Computed values

crystal & system & method & remark & net Bader charge of the cobalt atom in the ground state [e] & net Bader charge of the core-ionized cobalt atom, core-hole charge included [e] & Co local magnetic moment (spin part, ground state) [μ_B] & local spin moment m$_{s}$(Co) with the core hole present [μ_B] \\
\hline
adsorbate-free Co(0001) & surface Co atom (bonded to 9 Co, and to Zn of the adsorbate; level with the adsorbate-free surface's top heavy atom; one of 3 alike) beside the adsorbed product of the step ZnEt2 → ZnEt* + Et*, coverage 1.19 per nm² & r²SCAN on r²SCAN+rVV10 geometries & the product may have lower forms & -0.10 & -0.18 & 1.77 & 0.46 \\